Q: What does PBEsol+D3(BJ) give for the ordered Sn0.5Si0.5O2 (100) surface (P-42_1m, tetragonal) (9.1 Å film)?
A: The ionization energy is 7.32 eV.

Task: estimate the DFT (PBE) result for a copper-for-ruthenium substitution in FeSi-type ruthenium monosilicide (1 in 32).
Answer: a 4.732 Å, mean distance between the dopant and its 13 nearest neighbours 2.691 Å and relative change in volume per atom -0.250 %

Q: What does r2SCAN meta-GGA give for a nitrogen-for-oxygen substitution (next to 1 Ta) in barium iron tantalate (P4/mmm, tetragonal) (16.7% N) (remark: doubtful: the average over energy may be far from the value at the Fermi level itself, and can even change the other way)?
A: The density of states N(E) averaged over approximately EF ± 0.4 eV is 0.119 states/eV per atom and the spin polarization around the Fermi energy is 50.17 %.

Task: estimate the DFT (PBE) result for a tin-for-gallium substitution in ordered Ga0.5Al0.5N (R3m, rhombohedral) (1 in 7).
Answer: substitutional energy 3.22 eV

Q: What does DFT (PBE) give for a neutral vacancy on the tin sublattice (site 3 of 3) in CuSnO2 (Pm, monoclinic) (24-atom cell)?
A: The density of states N(E) averaged over approximately EF ± 0.4 eV is 0.421 states/eV per atom.

Task: estimate the HSE06 hybrid DFT result for the Al2NP (11-20) surface (P3m1, trigonal) (8.7 Å film).
Answer: conduction band minimum below the vacuum level 3.57 eV

In the lab, NiSi2 (Fm-3m) shows a work function of 5.03 eV.
Task: estimate the DFT (PBE) result for the CaF2-type nickel disilicide (111) surface (9.4 Å film).
Answer: WF 4.51 eV

Task: estimate the PET-OMat-S (machine-learned potential) result for SnSi2CGe2 (P3m1, trigonal).
Answer: ΔHf 0.26 eV atom⁻¹

When ZnS (P63mc) is measured, the band gap is 3.84 eV (6H).
Q: What does HSE06@PBE give for 6H-ZnS (P63mc)?
A: The calculated energy band gap is 3.19 eV.

Task: estimate the DFT (PBEsol) result for CuPd3 (Pm-3m, cubic).
Answer: density of states N(E) averaged over approximately EF ± 0.4 eV 0.936 states/eV per atom and enthalpy of mixing ΔH_mix with respect to pure Fm-3m palladium and Fm-3m copper -65.73 meV/atom

Q: What does MACE-MPA-0 (machine-learned potential) give for the Mg2SO (110) surface (P4/mmm, tetragonal) (19.4 Å film)?
A: The surface formation energy is -0.44 J/m2.

Task: estimate the PBE+D3(BJ) result for monoclinic indium(II) selenide.
Answer: mean atomic volume 25.8 Å³ per atom

Task: estimate the r2SCAN meta-GGA result for WZ aluminium arsenide.
Answer: a 4.005 Å and cell length c 6.589 Å

Q: What does DFT (PBEsol) give for TiMoN (I4_1md, tetragonal)?
A: The density of states N(E) averaged over approximately EF ± 0.2 eV is 0.818 states/eV per atom, the G_VRH is 89.99 GPa, the E_Hill is 234.1 GPa, the elastic tensor component C11 is 452.0 GPa, the elastic tensor component C12 is 208.9 GPa and the elastic tensor component C13 is 135.1 GPa.

Q: What does DFT (PBEsol) give for a zinc-for-aluminum substitution in Zr6AlSn (Pm-3, cubic) (1 in 4)?
A: The substitutional energy is 0.56 eV.

Task: estimate the MACE-MPA-0 (machine-learned potential) result for SiGe2 (C222_1, orthorhombic).
Answer: mean atomic volume 20.5 Å³ per atom